- cubic Tc2 V1 W1 (Fm3̄m, cubic), (331)-oriented surface: PBEsol surface energy per unit area 3.4 J m⁻²
- hexagonal Al3 Hf5 N1 (P6₃/mcm, hexagonal), (101̄0)-oriented surface: r2SCAN surface energy per unit area 1.9 J m⁻²
- delta-AuSn, (112̄2)-oriented surface: r2SCAN surface energy per unit area 0.7 J m⁻²
- corundum-type diindium trioxide (R3̄c, rhombohedral), (101̄7)-oriented surface: r2SCAN surface energy per unit area 1.5 J m⁻²